First-principles data

When a Si atom (in SiH3; bonded to 3 H, and to O of the surface) of reacted SiH4 (split into SiH3 (on O) and H (on Zr)) on pristine monoclinic ZrO2(-111) (adsorbed at a surface density of 0.75 × 10¹⁴ per cm²) is calculated with r²SCAN+rVV10 (remark: other products may be lower), the shortest bond length Si-H is 1.48 Å, the longest bond length Si-H is 1.50 Å, the bond length Si-O (to the surface) is 1.65 Å and the height above the adsorbate-free surface's top heavy atom is 1.6 Å.
When an O interstitial defect next to substitutional O on the N site in β-Si3N4 (charge 0, spin 1/2, on the N site with 3 Si at a mean 1.73 Å, about Cs symmetry, nucleus: N with 3 Si at 1.77 Å, 2.22 Å from the atom with the most spin) is calculated with HSE, the principal ¹⁴N hyperfine value (smallest in size) is 4.79 MHz, the principal ¹⁴N hyperfine value (middle in size) is 4.92 MHz, the principal ¹⁴N hyperfine value (largest in size) is 52.2 MHz and the core-polarization part of the isotropic ¹⁴N hyperfine coupling is -15.7 MHz.
When a free-standing 0.68 nm thick (100) film of Mo3Al (Pm-3n) (5 atomic layers, both faces Al/Mo-terminated) is calculated with r²SCAN (remark: not checked against measurements; magnetic here, unlike the bulk, perhaps spuriously), the excess energy over the bulk crystal (0 K, surplus atoms referred to Al metal) is 0.757 eV/atom and the excess energy per nominal surface area (0 K, surplus atoms referred to Al metal) is 2.72 J/m².
When the reaction CH3CCHCCH3* → CH3CCHCCH2* + H* on Al/Ni-terminated NiAl(110) is calculated with r²SCAN+rVV10//rev-vdW-DF2 (remark: not checked against measurements), the reaction energy (each species adsorbed separately) is -0.20 eV.
When Pt-for-N substitution in a suspended h-BN monolayer is calculated with r²SCAN+rVV10+SOC (remark: the conduction band edge is a weakly bound state; such values missed their lab check), the transition level below conduction band (+1/0) is 3.81 eV and the transition level below conduction band (0/-1) is 0.67 eV.
We ran HSE on Ge on Al's site next to O on N's site in wurtzite AlN (P63mc) (in its lowest form at each charge) (remark: the pair may not be bound; its two charges lie on unlike sites or axes; not checked against measurements) and found that its transition level above the valence band top at a hydrostatic volume change of -1.5% (+2/0) is 3.118 eV, its transition level above the valence band top at a hydrostatic volume change of +1.5% (+2/0) is 3.029 eV, its transition level above the valence band top at -2% biaxial strain in the (001) plane (+2/0) is 3.331 eV, its transition level above the valence band top at +2% biaxial strain in the (001) plane (+2/0) is 2.770 eV, its transition level above the valence band top at -1% strain under uniaxial stress along [100] in the most favourable orientation (+2/0) is 3.098 eV and its transition level above the valence band top at +1% strain under uniaxial stress along [100] in the most favourable orientation (+2/0) is 3.004 eV.
We ran a collision-limit estimate on ωB97M-V//PBE0-D3(BJ) on the gas-phase reaction Se(OtBu)2 → Se(OtBu) + OtBu (remark: not checked against measurements) and found that its log10 of an upper bound on the high-pressure rate constant in s⁻¹ (200 °C) is -6.4, its log10 of an upper bound on the high-pressure rate constant in s⁻¹ (300 °C) is -1.7 and its log10 of an upper bound on the high-pressure rate constant in s⁻¹ (400 °C) is 1.6.
We ran HSE on Os on Si's site in diamond cubic Si (Fd-3m) (in its lowest form at each charge) and found that its relaxation volume (charge 0) is -1.8 Å³, its slope of the formation energy with tensile biaxial strain in the (001) plane (charge 0) is 14 meV/% and its slope of the formation energy with tensile strain under uniaxial stress along [110] (charge 0) is 6 meV/%.
We ran r²SCAN on a Si dangling bond (backed by three Si, a model of the Pb1 centre) near the interface of SiO2 on a Si(001) substrate (0.6 Å into the Si from interface 2, total charge +1, reaction: Si-H → bare Si + H in a nearby bond) (remark: one path at one site in one model; the same calculation in HSE06 missed its lab check) and found that its reverse barrier is 0.64 eV.
We ran DD-PBE0 on HSE06 geometries on substitutional Fe on the Ga site in monoclinic Ga2O3 (charge +1, spin 2, on the Ga site with 6 O at a mean 2.00 Å, about C1 symmetry, nucleus: Ga with 4 O at 1.82 to 1.90 Å, 3.32 Å from the atom with the most spin) (remark: the ground state is unsure; the isotropic part lacks core polarization) and found that its isotropic ⁶⁹Ga hyperfine coupling a is 8.59 MHz and its axial ⁶⁹Ga hyperfine coupling b (A∥ = a + 2b) is 0.84 MHz.
We ran RPBE-D3//r²SCAN+rVV10 on SiH3 precursor or reactant on an unpassivated α-Al2O3(0001) surface (molecular adsorption, coverage 0.73 nm⁻²) (remark: not checked against measurements; at best metastable, as a reacted form is lower in r2SCAN+rVV10) and found that its adsorption energy (negative if bound) is -0.87 eV.
We ran r²SCAN+rVV10 on a surface Ga atom (bonded to 3 O, and to N of the adsorbate; 1.8 Å below the adsorbate-free surface's top heavy atom) beside reacted Ta(NMe2)5 (split into C8H24N4Ta (on Ga and O) and C2H6N (on Ga)) on bare a-InGaZnO4 surface (adsorbed at a surface density of 0.86 × 10¹⁴ per cm²) (remark: one small patch, and a learned potential made the glass; other products may be lower) and found that its shortest bond length Ga-O is 1.82 Å, its longest bond length Ga-O is 1.92 Å and its bond length Ga-N (to the adsorbate) is 1.93 Å.